Q: What does r²SCAN give for monoclinic KPrSiS4 (P21)?
A: The volume is 26.0 Å³/atom.

Task: estimate the r²SCAN result for hexagonal Tc2CoBe3 (P63/mmc).
Answer: density 7.80 g/cm³, energy above competing phases -22 meV/atom, cohesive energy 5.11 eV/atom and states at Fermi level 0.48 per eV per atom

Q: What does r²SCAN+U give for tetragonal Li3Fe2PdF12 (I41md)?
A: The largest atomic moment is 4.03 μB, the magnetisation is 0.00 T and the lead of parallel spins over the best other order is -14 meV per magnetic atom.

Q: What does r²SCAN give for tetragonal Pt2MnAl (P4/mmm)?
A: The largest atomic moment is 3.97 μB, the magnetisation is 0.00 T, the size of the spin polarisation at Fermi level is 0.0 % and the lead of parallel spins over the best other order is -131 meV per magnetic atom.

Task: estimate the r²SCAN+rVV10 result for orthorhombic CsCu2Br3 (Cmcm).
Answer: formation energy -0.90 eV/atom

Task: estimate the r²SCAN result for tetragonal CsAuBrCl2 (I4/mmm).
Answer: volume 32.3 Å³/atom

Task: estimate the r²SCAN+rVV10 result for ReH3CO3 (Pmn21).
Answer: calculated least direct gap 4.31 eV

Task: estimate the r²SCAN result for CoRh3S8 (R-3).
Answer: magnetic moment 0.20 μB/atom

Task: estimate the r²SCAN result for rhombohedral LiPaO3 (R3c).
Answer: calculated least direct gap 3.69 eV

Q: What does r²SCAN+rVV10 give for tetragonal dimanganese phosphide (P4/nmm)?
A: The formation energy is -0.58 eV/atom.

Task: estimate the r²SCAN+rVV10 result for orthorhombic Rb2CuTaSe4 (F222).
Answer: magnetic moment 0.00 μB/atom

Task: estimate the r²SCAN result for tetragonal CaGaN (P4/nmm).
Answer: shear modulus 57 GPa and Young's modulus 139 GPa

Q: What does r²SCAN+U give for CoMoCl5 (C2/m)?
A: The largest atomic moment is 2.65 μB, the magnetisation is 0.00 T and the lead of parallel spins over the best other order is -8 meV per magnetic atom.

Task: estimate the r²SCAN+U result for LiV2O5F (Cm).
Answer: magnetic moment 0.00 μB/atom

Q: What does PBE0 give for HfZr2Si3O12 (Fddd)?
A: The volume is 10.8 Å³/atom.

Task: estimate the r²SCAN result for KBiP2O7 (P1).
Answer: volume 15.5 Å³/atom

Task: estimate the r²SCAN result for NpPtGa5 (P4/mmm).
Answer: calculated band gap 0.00 eV

Q: What does r²SCAN give for trigonal TlAtF6 (P3m1)?
A: The volume is 20.9 Å³/atom.

Task: estimate the HSE result for trigonal TiVF6 (P312).
Answer: largest atomic moment 2.24 μB, magnetisation 0.35 T and lead of parallel spins over the best other order 1 meV per magnetic atom

Task: estimate the r²SCAN result for orthorhombic Cs3Cu3Se4 (Immm).
Answer: largest atomic moment 0.36 μB, magnetisation 0.02 T, size of the spin polarisation at Fermi level 1 % and lead of parallel spins over the best other order 1 meV per magnetic atom

Q: What does HSE give for LiCu2SbS4 (I-42m)?
A: The formation energy is -0.54 eV/atom.

Task: estimate the r²SCAN+rVV10 result for CsAuClF2 (C2/m).
Answer: volume 25.1 Å³/atom

Q: What does HSE give for tetragonal Cs3SbO4 (I-42m)?
A: The calculated band gap is 4.35 eV.

Q: What does r²SCAN give for tetragonal UMn2Si2 (I4/mmm)?
A: The largest atomic moment is 3.13 μB, the magnetisation is 0.00 T, the size of the spin polarisation at Fermi level is 0.0 % and the lead of parallel spins over the best other order is -90 meV per magnetic atom.

Q: What does r²SCAN give for orthorhombic SrRhPt (Imma)?
A: The magnetic moment is 0.00 μB/atom.

Q: What does GGA-PBE give for tetragonal Hg2GeSe4 (I-42m)?
A: The magnetic moment is 0.00 μB/atom.

Task: estimate the GGA-PBE result for TaReGe (Pnma).
Answer: magnetic moment 0.00 μB/atom

Q: What does r²SCAN+D4 give for rhombohedral RhTe6Cl3 (R-3c)?
A: The formation energy is -0.48 eV/atom.

Q: What does GGA-PBE give for hexagonal Y3NiAl3Ge2 (P-62m)?
A: The bulk modulus is 87 GPa.

Q: What does r²SCAN give for tetragonal Cu2ZnO4 (I41/a)?
A: The calculated least direct gap is 0.61 eV.

Q: What does r²SCAN give for rhombohedral Pd2PtAg (R-3m)?
A: The largest atomic moment is 0.28 μB, the magnetisation is 0.13 T, the size of the spin polarisation at Fermi level is 16 % and the lead of parallel spins over the best other order is 0.0 meV per magnetic atom.

Task: estimate the GGA-PBE result for cubic ZrPt2Zn (Fm-3m).
Answer: density 13.42 g/cm³, cohesive energy 5.43 eV/atom and states at Fermi level 0.51 per eV per atom